Simulation summary

| Compound | Symmetry | Case | Theory | Remark | Result |
|---|---|---|---|---|---|
| C8H18N4O6 | P21/c | at 0.5 GPa | HSE06+D3(BJ) | - | electron effective mass m* 4.05 mₑ |
| Co2Ag2Ir3 | #8 | biaxial ε_∥ = -1.6%, (001) plane | PBEsol | - | DOS near E_F (about ±0.2 eV) 1.129 states/eV per atom; near-E_F spin polarization -11.35 %; highest spin moment of any atom 1.643 μB; strain energy per atom 6.520 meV atom⁻¹; half-trace of the in-plane stress tensor (compression negative) -4.909 GPa |
| Ba3SnO5 | P-43m | - | PBEsol | doubtful: the cell is unstable against strain in DFT | Hill shear modulus 9.75 GPa; Hill-averaged Young's modulus 27.97 GPa; elastic stiffness coefficient c11 85.50 GPa; elastic stiffness coefficient c12 64.83 GPa; elastic stiffness coefficient c44 9.37 GPa; Voigt-Reuss-Hill Poisson ratio ν_VRH 0.435 |
| CdZnS2 | P-4m2 | +0.8% biaxial strain in the (110) plane | PBEsol | - | theoretical energy gap 1.31 eV |
| InGa4AlSb6 | #25 | - | PET-MAD-S 1.6 (machine-learned potential) | - | minimum optical phonon frequency ω_min at the Γ point (imaginary modes negative) 36.08 cm-1 |
| NbCu | #129 | - | SCAN | - | V/N 15.2 A^3/atom |
| TiCoRhSi | #65 | biaxial ε_∥ = -1%, (001) plane | r2SCAN | - | maximum first-shell bond length around titanium 2.917 Å; strain component in the direction normal to (001) 0.675 % |
| CuRuNb2 | #123 | - | r2SCAN | - | crystal density 9.485 g/cm3; average nearest-neighbor distance 2.710 Å; a-axis lattice constant 3.248 Å; mean distance between the niobium site and the 14 closest atoms 2.897 Å |
| Co2WSi3 | #115 | biaxial ε_∥ = -0.8%, (001) plane | SOGGA | - | V/N 13.1 A^3/atom |
| Mn2Fe5Pd3 | #10 | - | optB86b-vdW | doubtful | DOS near E_F (about ±0.2 eV) 0.949 states/eV per atom; near-E_F spin polarization -3.87 %; highest spin moment of any atom 2.773 μB |
| Mn6RuPd | #200 | - | r2SCAN | not the ground state; doubtful | net magnetization 2.79 μB per atom |
| MnRu5 | #38 | - | PET-OMat-S (machine-learned potential) | - | V/N 13.4 A^3/atom |